Simulation summary

| Crystal | Space group | Case | Theory | Remark | Result | measured |
|---|---|---|---|---|---|---|
| hexagonal gallium mononitride | - | vacancy-vacancy pair (VN–VGa), charge +2, spin 1, about Cs symmetry, nucleus: N with 3 Ga at 1.92 to 1.93 Å, with the most spin, mean of 2 alike | DD-PBE0 on HSE06 geometries | - | isotropic ¹⁴N hyperfine coupling a 16.5 MHz; axial ¹⁴N hyperfine coupling b (A∥ = a + 2b) 18.2 MHz; quadrupole coupling eQVzz/h of ¹⁴N 3.89 MHz; net spin on the atom (in its Voronoi cell) 0.795 electrons | - |
| bare tungsten(110) | - | reaction HfCp(NMe2)3 → Hf(C5H5)(NMe2)2* + NMe2* (HfCp(NMe2)3 = (cyclopentadienyl)tris(dimethylamido)hafnium) at a full inhibitor layer of bis(dimethylamino)dimethylsilane (bound by SiMe2(NMe2)2 → SiC4H12N* + C2H6N*; 1.3 per nm²), surface cell area 1.48 nm², p = 10 Pa | transition-state theory on optB88-vdW//r2SCAN+rVV10 | not checked against measurements; an unconfirmed saddle; the inhibitors move aside, over an unknown barrier; with estimated vibrations | log10 of the rate constant of the reaction from the adsorbed state in s⁻¹ (250 °C) -19.6 | - |
| pristine surface of amorphous InGaZnO4 | - | surface In atom (bonded to 4 O, and to N of the adsorbate; 1.0 Å below the adsorbate-free surface's top heavy atom) beside intact adsorbed In(NMe2)3, surface concentration Γ = 0.86 nm⁻² | r2SCAN+rVV10 | one small patch, and a learned potential made the glass | shortest bond length In-O 1.99 Å; longest bond length In-O 2.41 Å; bond length In-N (to the adsorbate) 2.26 Å | - |
| noncrystalline SiO2 with a surface Si-CH3 concentration of 4.1 per nm² | - | butanethiol adsorbed, surface cell area 1.45 nm², p = 10 Pa | transition-state theory on r2SCAN+rVV10 | not checked against measurements; one patch of a glass that a learned potential made; the slab may have a lower form | log10 of the equilibrium fractional coverage by the intact molecule, ignoring reactions (250 °C) -8.0 | - |
| diamond-cubic germanium | Fd-3m, No. 227 | O-F pair (O_i–F_i), at the measured lattice, charge -1, atom: Ge with 1 O at 1.79 Å, 1 F at 2.13 Å and 3 Ge at 2.42 to 2.48 Å, 1.8 Å from the defect | r2SCAN ΔSCF | such values missed their lab check; one k-point can split like atoms by about 0.3 eV; it made Ge-O's shifts about four times too small | core-level Ge 2p binding-energy shift (relative to the perfect crystal) -0.07 eV | - |
| amorphous In-Ga-Zn oxide (In:Ga:Zn = 1:3:6) | - | In atom (bonded to 4 O; to 5 O without the defect; 2.66 Å from the defect) at an O vacancy holding one H (charge +1; as H on metal; the missing O was bonded to 1 In, 1 Ga and 1 Zn; nearest metals Ga at 2.0 Å, Zn at 2.3 Å, In at 2.7 Å, Zn at 3.3 Å and Zn at 3.5 Å) | r2SCAN | not checked against measurements; a learned potential made the glass; includes a lasting rearrangement of the glass; without the cell's charged background, about 0.2 eV higher per unit of positive charge; with the core hole its sign may differ | initial-state In 1s binding-energy shift (relative to its element's mean in the defect-free film) 0.41 eV; initial-state In 1s binding-energy shift (relative to the same atom without the defect) 0.50 eV | - |
| an interstitial N2 molecule in amorphous In-Ga-Zn oxide (In:Ga:Zn = 2:2:1) | - | at a site beside a void where it rests at charge 0 as an N2 molecule, with N bonded to no metal, and N bonded to no metal, Fermi level at the conduction band minimum, against N2 gas | HISS | a learned potential made the glass; not checked against measurements; without dispersion; one site in one model | formation energy (charge 0) 1.27 eV | - |
| CH3 adsorbed on Mo(110) with a precoverage of 2.7 CH2CHCH2 nm⁻² | - | 1.12 nm² of surface per periodic cell | optB88-vdW//rev-vdW-DF2 | the same calculation in rev-vdW-DF2 missed its lab check on clean surfaces | adsorption energy (negative if bound) -2.37 eV; change in adsorption energy from the clean surface (positive if weaker) 0.20 eV | - |
| rutile tin(IV) oxide | - | interstitial F (F_i), dopant-favourable growth limit, μ_F − μ_F(elemental) = -2.43 eV | r2SCAN with HSE06 band edges | a lower state may be missing; the guest may have taken a host atom's site; not checked against measurements | formation energy with Fermi level at valence band top (charge +1) 1.52 eV; formation energy with Fermi level in mid gap 2.94 eV | - |
| otherwise H-covered Si(001)-2×1 | - | gain peak (mostly the Ge-H stretch of GeH bonded to two Si) in the infrared difference spectrum (after less before, reacting groups only, field normal to the surface, 20 cm-1 line width) of the step Cl* + H* → HCl(g) (with both atoms from the first of two neighbouring top atoms that aren't dimerised (SiH-Cl and GeH-H); each site atom also has an outer H), 2.4 nm² cell | r2SCAN+rVV10 | not checked against measurements; this method's intensities are noisy on Si and Ge, and weak ones by twofold or more; the product may have lower forms | infrared intensity gained (per cell, as that of one line of the same height) 25 km/mol | - |
| dissociative electron attachment to gas-phase MoH2Cl yielding H⁻ and MoHCl | - | - | PBE0-D3(BJ)//ωB97X-D3(BJ) | not checked against measurements | thermochemical threshold energy at 0 K 1.78 eV | - |
| Ir(111) surface with a 1/4 ML (2×2) oxygen overlayer in fcc hollow sites | - | surface Ir atom (bonded to 9 Ir, and to C of the adsorbate; 1.1 Å below the adsorbate-free surface's top heavy atom) beside reacted ZnEt2 (split into C2H5Zn (on Ir) and C2H5 (on Ir)), surface concentration Γ = 0.98 nm⁻² | r2SCAN ΔSCF on r2SCAN+rVV10 geometries | its lab check passed, but had no case like this; other products may be lower | core-level Ir 4f7/2 binding energy (from the Fermi level, calibrated to one measured line) 60.29 eV; core-level Ir 4f7/2 binding-energy shift (relative to the substrate's own line) -0.52 eV; initial-state part of the Ir 4f7/2 shift (relative to the substrate's own line) -0.64 eV; final-state (screening) part of the Ir 4f7/2 shift (relative to the substrate's own line) 0.12 eV | - |
| Sr-alloyed rock-salt MgO containing 1 Sr in place of Mg per 16 formula units | - | stress-free, space group Im-3m, pseudocubic axes a ≤ b ≤ c | LDA | the same calculation in PBEsol on the r2SCAN+rVV10 structure missed its lab check | optical permittivity along a 3.24; optical permittivity along b 3.24; optical permittivity along c 3.24 | - |
| aqueous-phase [In(CH2N5)(CH3N5)(OH)(H2O)3]+ | - | octahedral, singlet, ligand bound by 2 ring N, protonated at ring N; ligand, in any protonation state: 5-aminotetrazolate | ωB97M-V/SMD//B3LYP-D4 with no outer waters | - | HOMO energy -9.571 eV; LUMO energy (may be a diffuse state) 0.276 eV; continuum solvation energy -384.2 kJ/mol; dipole moment (about the center of mass) 15.87 D | - |
| the reaction CHC(C)O* → CCO* + CH* on Cu(111) | - | - | r2SCAN+rVV10//rev-vdW-DF2 | not checked against measurements | reaction energy (each species adsorbed separately) -0.88 eV | - |
| Ti(NH3)Br3* → TiBr3* + NH3* on N/Ti-terminated TiN(100) | - | - | r2SCAN+rVV10//rev-vdW-DF2 | this method puts whole depositions too far uphill | reaction energy (each species adsorbed separately) 0.31 eV | - |
| MoP4 (molybdenum tetraphosphide) | C2/c, No. 15 | crystal structure from r2SCAN, cell edges a, c, b in order of increasing length | r2SCAN+SOC + Boltzmann transport with a constant mean free path | the same calculation in r2SCAN missed its lab check; its Fermi surface is small, so slight doping could change this greatly | apparent carrier density from the size of the mean Hall coefficient at 295 K 0.132 ×10²² cm⁻³; Hall mobility at 295 K per nm of mean free path 2.70 cm²/(V s) | - |
| parallel-plate capacitor of wurtzite-type AlN(0001) with both Al(111) plates grounded | - | 10 cation layers thick, fcc Al strained to match the film, abrupt interfaces, single domain | RPBE on r2SCAN+rVV10 geometries | the same calculation in HSE06 missed its lab check; an electrode reconstructed | electron barrier (interface that the polarization points away from) 1.91 eV; electron barrier (interface that the polarization points toward) 1.98 eV; hole barrier (interface that the polarization points away from) 2.43 eV; hole barrier (interface that the polarization points toward) 2.35 eV | - |
| one N-for-Si substitution 0.4 Å deep in ZrSi2(021) with Si termination | - | axes c < a < b, N relaxes off the site | RPBE on rescaled rev-vdW-DF2 geometries | the same calculation in rev-vdW-DF2 missed its lab check on pure metals | substitution energy (N taken from gaseous NH3 minus 3/2 H2, Si returned to solid Si) 0.75 eV; segregation energy (from the like site 5.3 Å deep, negative if this site is favored) -2.54 eV | - |
| a regular Al-O bond near the interface of Al2O3 on Al0.25Ga0.75N(0001) | - | 1.6 Å into the amorphous Al2O3 from interface 1, the Ga face, (0001), of Al0.25Ga0.75N against Al2O3, total charge 0, reaction: among the atoms of Al-O + H2O, a step that breaks Ga-O, O-Al, O-Al, Al-O and O-H and forms Ga-O, Al-O, O-H, O-Al, Al-O, Al-O and Al-O | r2SCAN | one path at one site in one model; a more direct path may be much lower; more than one step, with one saddle converged; not checked against measurements | forward barrier 0.66 eV; reverse barrier 1.30 eV | - |
| B2 CuBe | - | (001)-oriented single crystal, current in the (001) plane at 90° to [100], completely diffuse boundary scattering at the surfaces | r2SCAN + a Boltzmann size-effect model | not checked against measurements; its bulk resistivity comes from a calculation that missed its lab check | square-wire resistivity at 295 K (5 nm wide) 13.0 μΩ cm; square-wire resistivity at 295 K (10 nm wide) 8.66 μΩ cm; square-wire resistivity at 295 K (20 nm wide) 6.34 μΩ cm | - |
| electron-impact ion-pair formation from gas-phase POCl giving PO⁺ and Cl⁻ | - | - | CCSD(T)//ωB97X-D3(BJ) | not checked against measurements | thermochemical threshold energy at 0 K 8.52 eV | - |
| gaseous FeCp(CO) | - | name: carbonyl(cyclopentadienyl)iron | binary-encounter-Bethe (BEB) theory on Hartree-Fock orbitals with an ωB97M-V threshold | not checked against measurements; Hartree-Fock's electronic state may differ from DFT's | total electron-impact ionization cross section at 8 eV 0.0599 Å²; total electron-impact ionization cross section at 10 eV 0.518 Å²; total electron-impact ionization cross section at 12 eV 1.34 Å²; total electron-impact ionization cross section at 15 eV 2.50 Å²; total electron-impact ionization cross section at 20 eV 5.38 Å²; total electron-impact ionization cross section at 30 eV 10.2 Å² | - |
| zinc-blende ZnSe | F-43m | B on Se's site | DD-RSH-CAM | - | transition level above valence band (+1/0) 0.98 eV; transition level below conduction band (+1/0) 2.10 eV; transition level above valence band (0/-1) 1.39 eV; transition level below conduction band (0/-1) 1.69 eV; transition level above valence band (-1/-2) 2.37 eV; transition level below conduction band (-1/-2) 0.71 eV | ZnSe (F-43m): defect level below the conduction band 25.6 meV (for B, donor) |
| M-phase (P21/c) HfO2 (-111) film with 5 layers of metal ions and vacuum on both sides | - | 1 O removed per 44 Å² of each surface, with 2 Cl added in place of each | one-shot HSE06 on r2SCAN+rVV10 orbitals and geometries | not checked against measurements; the k-mesh can miss a band edge | electron affinity (from the bulk band edge, mean of both faces) 3.03 eV | - |
| hydroxylated MgO(111), with 13.1 bridging OH per nm² | - | reaction O-H* + MoO2Cl2 → O-MoO2Cl* + HCl (first ligand exchange), 0.91 nm² cell | HSE06-D3(BJ)//r2SCAN+rVV10 | not checked against measurements | adsorption energy before reaction (negative if bound) -1.55 eV; reaction energy (from the separated reactants to the separated products) -1.49 eV; reaction energy (from the separated reactants to the separated products, at the best site found) -1.60 eV; reaction energy (from the separated reactants to the adsorbed products, before desorption) -1.98 eV; desorption energy of the gaseous product 0.50 eV | - |
| gaseous SiH3(CH2tBu) | - | name: (neopentyl)silane | ωB97M-V//ωB97X-D3(BJ) | not checked against measurements | vertical ionization energy 10.42 eV; adiabatic ionization energy 9.43 eV | - |
| a 2-atom Sn cluster on bare AlN(10-10) | - | lowest form found, unreacted with the surface | r2SCAN+rVV10 | this method missed its lab check | binding energy per atom against isolated adatoms (positive if bound) 0.31 eV; energy to detach one atom as an isolated adatom 0.61 eV; binding energy per atom against free atoms (positive if bound) 3.15 eV | - |
| beta-trisilicon tetranitride | - | substitutional Y on the Si site (YSi), charge -2, spin 1/2, about Cs symmetry, nucleus: Si with 4 N at 1.70 to 1.74 Å, 5.29 Å from the atom with the most spin, mean of 2 alike | HSE06 | this charge is never the stable one; the isotropic part lacks core polarization | principal ²⁹Si hyperfine value (smallest in size) -8.47 MHz; principal ²⁹Si hyperfine value (middle in size) -8.89 MHz; principal ²⁹Si hyperfine value (largest in size) -11.0 MHz | - |
| the gas-phase ligand exchange SiH(CH3)3 + Al(CH3)3 → Si(CH3)4 + AlH(CH3)2 | - | - | r2SCAN-D4//ωB97X-D3(BJ) | not checked against measurements | reaction enthalpy at 298 K -1.2 kJ/mol | - |
| amorphous In-Ga-Zn oxide (In:Ga:Zn = 4:2:3) | - | O atom (bonded to 2 In and 1 Ga; 3.21 Å from the defect) at an O vacancy (charge +2; the missing O was bonded to 1 In, 1 Ga and 1 Zn; nearest metals Zn at 2.0 Å, Ga at 2.5 Å, In at 2.5 Å, Zn at 3.2 Å and Ga at 3.6 Å) | HSE06 on r2SCAN geometries | such values missed their lab check; a learned potential made the glass | quadrupole coupling C_Q of ¹⁷O 4.70 MHz | - |
| the gas-phase reaction [MoF5]2 → 2 MoF5 | - | - | CCSD(T)//PBE0-D3(BJ) | not checked against measurements; a ground state's spin is unsure | dissociation enthalpy at 298 K 134.3 kJ/mol | - |